Simulation summary

## aluminum fluoride, F PKA, α-AlF₃ lattice, atom bound to 2 Al, 176-atom simulation cell, 0 K, knock-on along [-0.58 -0.37 0.94 1], 82° from the nearest bond direction, trajectory line passing 0.9 Å from the F atom 2.8 Å in front, single simulation with 18.8 eV given to the recoil
r2SCAN molecular dynamics results
recoil atom displacement after 30.89 fs: 2.51 angstrom
recoil atom displacement after 44.8 fs: 2.84 angstrom
recoil atom displacement after 69.83 fs: 2.85 angstrom
recoil atom displacement after 101.85 fs: 3.05 angstrom
recoil atom displacement after 152.94 fs: 2.68 angstrom
recoil atom displacement after 226.49 fs: 2.33 angstrom

## antimony telluride, Te PKA, tetradymite structure, recoiling atom with 3 Sb bonds, 140-atom supercell, 0 K, at the r2SCAN+rVV10 lattice, about 3° off the reversed bond vector of one neighbour, 86° from the nearest bond, 122° from the c axis, trajectory line 1.2 Å from the Te atom 3.7 Å ahead, single trajectory, PKA energy 11.9 eV
r2SCAN molecular dynamics results
recoil atom displacement after 885.47 fs: 3.88 angstrom

## gallium nitride (space group P6₃mc), Ga PKA, wz, primary knock-on atom with 4 N neighbours, 192 atoms, T = 0 K, launched along [0.78 0.11 -0.89 -1], 52° off a bond, passing 1.1 Å from the Ga atom 4.4 Å downrange, one run at E_PKA = 29.7 eV
r2SCAN molecular dynamics results
recoil atom displacement after 58.24 fs: 3.40 angstrom
recoil atom displacement after 86.42 fs: 3.48 angstrom
recoil atom displacement after 131.15 fs: 3.61 angstrom
recoil atom displacement after 193.09 fs: 3.77 angstrom
recoil atom displacement after 288.91 fs: 4.27 angstrom
recoil atom displacement after 436.28 fs: 4.44 angstrom

## aluminum antimonide (space group F-43m), Sb PKA, single 10.9 eV recoil event, 4 Al nearest neighbours, 144-atom supercell at 0 K, initial velocity ~3° from [-1-1-1] and 3° from the vector to one of those neighbours, aimed to miss the Al atom 2.7 Å ahead by 0.1 Å
r2SCAN molecular dynamics results
recoil atom displacement after 76.98 fs: 1.70 angstrom
recoil atom displacement after 113.46 fs: 1.90 angstrom
recoil atom displacement after 170.18 fs: 1.93 angstrom
recoil atom displacement after 257.84 fs: 1.52 angstrom
recoil atom displacement after 384.45 fs: 0.07 angstrom
recoil atom displacement after 574.37 fs: 1.45 angstrom

## silicon carbide (space group P6₃mc), C PKA, 4H polytype, PKA on one of the inequivalent sites with 4 Si nearest neighbors, 192-atom supercell at 0 K, recoil away from a bonded neighbor about 3° off that bond axis, 68° from the closest bond direction, 112° from the c axis, impact parameter 1.6 Å with the Si atom 3.2 Å ahead, single trajectory at a PKA energy of 22.6 eV
r2SCAN molecular dynamics results
recoil atom displacement after 270.06 fs: 5.89 angstrom

## GaInAs₂, As PKA, CuAu-ordered zinc blende lattice, site with 2 Ga and 2 In neighbours, 144-atom simulation cell at 0 K, 9.95 eV recoil launched about 3° from [1-11] and 5° from the nearest bond direction, its line passing 0.2 Å from the Ga atom 2.5 Å in front, single trajectory
r2SCAN molecular dynamics results
recoil atom displacement after 7.46 fs: 0.37 angstrom
recoil atom displacement after 9.8 fs: 0.48 angstrom
recoil atom displacement after 12.27 fs: 0.59 angstrom
recoil atom displacement after 18.07 fs: 0.80 angstrom
recoil atom displacement after 28.89 fs: 0.93 angstrom
recoil atom displacement after 39.48 fs: 0.88 angstrom

## IGZO, O PKA, layered, Ga/Zn-ordered structure, axes b < a < c, bonded to 3 In and 1 Zn, 182-atom cell at 0 K, kicked about 3° off [010], 43° from pointing at a bonded neighbour, on a line that passes 0.2 Å from the O atom 3.3 Å ahead, one trajectory after a recoil of 14.3 eV
r2SCAN molecular dynamics results
remark: may be off, as a trajectory didn't conserve energy well
recoil atom displacement after 313.12 fs: 4.03 angstrom
recoil atom displacement after 470.62 fs: 3.63 angstrom

## disilicon dinitride oxide, O PKA, sinoite structure, c < b < a, PKA bonded to 2 Si, 200-atom supercell, 0 K, recoil along [-0.39 1 -0.21], 48° from the direction to a bonded neighbor, impact parameter 0.6 Å with the N atom 2.6 Å ahead, single trajectory, PKA energy 22.6 eV
r2SCAN molecular dynamics results
recoil atom displacement after 2.73 fs: 0.44 angstrom
recoil atom displacement after 4.1 fs: 0.65 angstrom
recoil atom displacement after 5.52 fs: 0.85 angstrom
recoil atom displacement after 8.61 fs: 1.25 angstrom
recoil atom displacement after 12.83 fs: 1.73 angstrom
recoil atom displacement after 18.96 fs: 2.30 angstrom